{"compound": "wurtzite gallium(III) nitride", "system": "Cd incorporated on the Ga sublattice neighboring In incorporated on the Ga sublattice, charge 0, spin 1/2, about Cs symmetry, nucleus: Ga with 4 N at 1.93 to 1.95 Å, 1.95 Å from the atom with the most spin, mean of 2 alike", "method": "hybrid DFT (HSE06)", "remark": "the isotropic part lacks core polarization", "smallest-magnitude principal value of the ⁶⁹Ga hyperfine tensor [MHz]": -80.8, "⁶⁹Ga principal hyperfine coupling constant (second largest in magnitude) [MHz]": -84.2, "largest-magnitude principal value of the ⁶⁹Ga hyperfine tensor [MHz]": -84.9}